Simulation summary

crystal  symmetry  system  measured  functional  remark  result
Mg<sub>2</sub>Cd<sub>2</sub>CoCu<sub>3</sub>  P4/mmm  2:2 superlattice  -  r2SCAN  doubtful: differences from other cells or methods may come from unequal k-meshes, smearings or other settings  net magnetization 0.19 μB/atom
CoPdPt<sub>6</sub>Si<sub>4</sub>  Pm  -  -  MS-PBEl  doubtful: it includes the strain energy of another functional's geometry  E<sub>form</sub> -0.59 eV atom⁻¹
Mg<sub>2</sub>Ga<sub>2</sub>S<sub>5</sub>  -  isolated sheet, bilayer, parallel stacking, S over Ga  -  r²SCAN+D4  -  interlayer binding energy E<sub>b</sub> of the two sheets 0.244 J/m2
ordered ScHf<sub>0.5</sub>Ti<sub>0.5</sub>RuCo  P4mm  1:1 superlattice  -  PBEsol+DMFT  -  highest long-lived on-site d-electron moment in the paramagnetic (PM) phase 0.258 μ_B; largest instantaneous d-electron local moment 1.576 μ_B; quasiparticle mass enhancement 1/Z 1.434
NbNi<sub>3</sub>  P6<sub>3</sub>/mmc  -  -  MGGAC  -  calculated bandgap 0.00 eV
Co<sub>2</sub>Ni<sub>2</sub>In<sub>2</sub>BiSb  Pm  1:1 superlattice  -  PET-OMat-S (machine-learned potential)  -  Debye temperature Θ<sub>D</sub> from the average sound velocity 257.6 K
Pd<sub>5</sub>Pt<sub>5</sub>Ru<sub>2</sub>  Pmmm  1:1 superlattice  -  SevenNet-0 (machine-learned potential)  -  volume 15.4 Å³ per atom
VCrPt<sub>2</sub>  P4/mmm  3:3 superlattice  -  PBEsol  -  volume 13.5 Å³ per atom
δ-Pd<sub>2</sub>Al<sub>3</sub>  P-3m1  -  -  PET-OMat-S (machine-learned potential)  -  volume 16.3 Å³ per atom
Li2TaNbO4  P-6m2  1 + 1 superlattice  -  r2SCAN  -  volume 9.5 Å³ per atom
Sb<sub>2</sub>S<sub>2</sub>Te  -  isolated sheet, bilayer, parallel stacking, S over Te  -  PBEsol  -  electron affinity 4.79 eV
ordered Zr<sub>0.5</sub>Ti<sub>0.5</sub>MoMgC  P3m1  1:1 superlattice  -  PBEsol  -  volume 15.3 Å³ per atom
CdInSbSe  R3m  -  -  MVS  -  CBM effective mass 0.14 m₀
Cd2C3  C2/m  -  -  PBEsol  -  strong optical absorption onset E<sub>onset</sub> at 10 μm⁻¹ 2.436 eV; optical reflectivity at a wavelength of 589 nm 27.75 %; refractive index at 589 nm 3.202; absorption index k at 589 nm 0.266; refractive index at 193 nm 2.033; absorption index k at 193 nm 1.211
LuScSe<sub>4</sub>  P4/nmm  4:4 superlattice  -  PBEsol  -  E<sub>form</sub> -1.42 eV atom⁻¹
ordered Cs<sub>0.5</sub>Rb<sub>0.5</sub>Mg<sub>0.5</sub>Cd<sub>0.5</sub>Sb  Pmm2  1:1 superlattice  -  PBEsol  -  Debye temperature Θ<sub>D</sub> from the average sound velocity 160.0 K
ordered BaZr<sub>0.5</sub>Ti<sub>0.5</sub>O<sub>3</sub>  P4/mmm  1:1 superlattice  -  PBEsol  doubtful  CBM effective mass 0.67 m₀
CaRu<sub>2</sub>Ni<sub>3</sub>  P6/mmm  -  -  r2SCAN  -  average DOS within approximately ±0.4 eV of the Fermi level 0.939 states/eV per atom; electron spin polarization in an energy window around E<sub>F</sub> -32.11 %; maximum atom-resolved spin moment 1.483 μ_B
Ca<sub>4</sub>LaLuGe<sub>2</sub>N<sub>2</sub>  P4/mmm  1:1 superlattice  -  PBEsol  -  elastic modulus C<sub>33</sub> 174.2 GPa; elastic modulus C<sub>44</sub> 56.73 GPa; ν<sub>H</sub> 0.182; v<sub>L</sub> (polycrystal) 5.478 km/s; transverse sound velocity v<sub>t</sub> of the polycrystalline aggregate 3.416 km/s; Debye temperature Θ<sub>D</sub> from the average sound velocity 404.0 K
Sr<sub>2</sub>MnZnO<sub>2</sub>S<sub>2</sub>  P3m1  -  -  LDA+U  -  CBM effective mass 0.25 m₀
B1 lead monosulfide  -  -  bulk modulus = 59.3 GPa (galena, single crystal, 298 K, from single-crystal elastic constants)  r2SCAN  -  B<sub>0</sub> 58 GPa
Hf<sub>4</sub>C  Pm-3m  -  -  HSE06  -  calculated bandgap 0.00 eV
RuNi  P4/nmm  -  -  r²SCAN+rVV10  -  average DOS within approximately ±0.4 eV of the Fermi level 1.316 states/eV per atom
ordered Mg<sub>0.75</sub>Zn<sub>0.25</sub>Se<sub>0.5</sub>Te<sub>0.5</sub>  Pmm2  -  -  HSE06  -  volume 28.9 Å³ per atom
Ti<sub>6</sub>O  P-31m  -  -  r2SCAN  doubtful: it includes the strain energy of another functional's geometry  E<sub>form</sub> -0.89 eV atom⁻¹
CrHfN<sub>2</sub>  I4<sub>1</sub>/amd  -  -  LDA  -  E<sub>form</sub> -1.36 eV atom⁻¹
Ti2GaC MAX phase  P63/mmc  -  -  LDA  doubtful: it includes the strain energy of another functional's geometry  E<sub>form</sub> -0.82 eV atom⁻¹
V2IrRh  Cmmm  1 + 1 superlattice  -  rev-vdW-DF2  -  average DOS within approximately ±0.4 eV of the Fermi level 0.796 states/eV per atom
Mg<sub>2</sub>Co<sub>2</sub>Ga<sub>3</sub>  C2/m  -  -  r2SCAN  -  calculated bandgap 0.00 eV
Co<sub>4</sub>Mn<sub>2</sub>GaSi  P4/mmm  1:1 superlattice  -  r2SCAN  -  average DOS within approximately ±0.4 eV of the Fermi level 0.448 states/eV per atom; electron spin polarization in an energy window around E<sub>F</sub> 49.91 %; maximum atom-resolved spin moment 3.188 μ_B
WRe4Al  F-43m  -  -  MACE-MPA-0 (machine-learned potential)  -  E<sub>form</sub> 0.25 eV atom⁻¹
ZrNbC  P-3m1  2:2 superlattice  -  HSEsol  -  average DOS within approximately ±0.4 eV of the Fermi level 0.471 states/eV per atom